Calculated properties

| Formula | Case | Functional | Remark | Result |
|---|---|---|---|---|
| electron-attachment-induced dissociation of gaseous ReBr into Br⁻ and a neutral rhenium atom | - | PBE0-D3(BJ)//ωB97X-D3(BJ) | not checked against measurements; a ground state's spin is unsure | thermodynamic threshold energy at 0 K -0.37 eV |
| wurtzite ZnO(0001) with a bridging hydroxyl coverage of 5.6 OH/nm² | reaction O-H* + Sn(iPr)(NMe2)3 → O-Sn(iPr)(NMe2)2* + HNMe2 (first ligand exchange), A = 1.08 nm² per surface cell | HSE06-D3(BJ)//r2SCAN+rVV10 | not checked against measurements; the polar slab has an unscreened field | reactant adsorption energy (negative if bound) -2.13 eV; energy of reaction between isolated reactants and isolated products -1.76 eV; E(separated products, best site found) − E(separated reactants) -2.13 eV; reaction energy ΔE, separated reactants → adsorbed products (before desorption) -2.36 eV; product desorption energy 0.60 eV |
| bare Cu(111) | reaction C4H10O3P* → C4H10O2P* + O* at a full inhibitor layer of butylphosphonic acid (bound by BuPO3H2 → PC4H10O3* + ½ H2; 5.4 per nm²), 1.48 nm² cell | r2SCAN+rVV10 | this method missed its lab check on layers' densities and losses; other bonds change too; the products may lie far above their lowest places | reaction energy to the adsorbed products 2.04 eV |
| gaseous AlMe2(OH2) | name: aquadimethylaluminium | ωB97M-V without VV10//ωB97X-D3(BJ) | - | net dipole moment 3.82 D |
| AlN(10-10) with Al-NH2 and N-H surface groups, one on each top Al and N atom | reaction N-H* + AlMe2(OiPr) → N-AlMe(OiPr)* + CH4 (first ligand exchange), A = 0.93 nm² per surface cell | r2SCAN+rVV10 | not checked against measurements; other bonds change too | energy of reaction between isolated reactants and isolated products -2.47 eV; reaction energy ΔE, separated reactants → adsorbed products (before desorption) -2.69 eV; product desorption energy 0.22 eV |
| Mo(C6H6) on CN/Mo(110) at a precoverage of 4.5 CN/nm² | in-plane cell area 1.12 nm² | rev-vdW-DF2 | the layer rearranges into a higher form than its reference, and a lower one may exist | minimum Mo-Mo bond length between adsorbate and surface 2.67 angstrom; d_max(Mo-C) within the adsorbate 2.38 angstrom; r_max(C–C), adsorbate-internal bonds 1.43 angstrom |
| initially bare amorphous InGaZnO4 surface at an adsorbed HBr coverage of 0.9 nm⁻² | reaction HBr(g) → HBr(surface, split or whole), surface area of 1.16 nm² per cell | r2SCAN+rVV10 | not checked against measurements; one patch of a glass that a learned potential made | average ΔE of reaction over the coverage range from zero to the present coverage -2.83 eV |
| atomic O adsorbed on amorphous SiO2 with 2.1 OSiMe3 and 2.1 OH per nm² | areal density of adsorbates: 0.69 nm⁻² | r2SCAN+rVV10 | distant slab atoms move, so it may depend on the cell's size; one small patch, and a learned potential made the glass; the surface is metastable, as it has a lower form; at best metastable, as a reacted form is lower in r2SCAN+rVV10; a bond of the surface opens | deformation energy of the substrate 3.32 eV; interaction energy between the distorted adsorbate and distorted surface -5.16 eV; nonlocal dispersion component of E_ads -0.11 eV; ΔE_ZPE on adsorption 0.10 eV; maximum harmonic frequency of the adsorbate 977 1/cm |
| reaction SiClOC(CH3)(CHC(CH3)(O))* → acac* + SiCl* on Ni/Si-terminated NiSi(010) (axes b < a < c) | acac: acetylacetonate | harmonic transition-state theory on optB88-vdW//rev-vdW-DF2 | the same calculation in rev-vdW-DF2 missed its lab check on barriers | log10(k_1/s⁻¹), forward step, T = 200 °C 10.2; log10(k_1/s⁻¹), forward step, T = 300 °C 10.8; log10(k_1/s⁻¹), forward step, T = 400 °C 11.2; 300 °C reverse rate constant per site at unit coverages, log10(k/s⁻¹) 8.1 |
| Be and Sn co-doped wurtzite GaN (16.7% and 16.7% of cation sites, respectively) | fully relaxed, single Ga32Be8Sn8N48 SQS | r2SCAN+rVV10 | not checked against measurements | a-axis length 3.175 angstrom; c-axis length 5.156 angstrom |
| hydroxylated m-ZrO2(-111) surface (4.5 bridging OH/nm²) | reaction C3H9OSi* + H2 → C3H10OSi + H* at a full inhibitor layer of (dimethylamino)trimethylsilane (bound by SiMe3(NMe2) + H* → SiC3H9* + C2H7N; 3.0 per nm²), A = 1.33 nm² per cell | r2SCAN+rVV10 | - | H–O separation at the saddle point for the bond that forms 1.20 angstrom; H–Zr separation at the saddle point for the bond that forms 2.11 angstrom; transition-state distance of the cleaved H-H bond 1.03 angstrom; d_TS(O–Zr) of the bond cleaved in the reaction 2.47 angstrom; lower bound on the imaginary frequency along the reaction coordinate at the transition state 601 1/cm; zero-point correction to the TS energy referenced to the separated reactants 0.10 eV |
| monoclinic HfO2(001) surface, aminated to give 3.8 bridging NH2 and 3.8 bridging OH per nm², onto which 0.9 HF per nm² have been adsorbed | surface area of 1.05 nm² per cell | r2SCAN+rVV10 | a rebuilt layer, which a real surface needn't reach; from a provisional projection; the starting surface has a lower form | average ICOHP of the F-Hf bonds for added F coordinated to 2 Hf -3.73 eV; mean ICOBI per F–Hf bond, added F with 2 Hf neighbours 0.37 |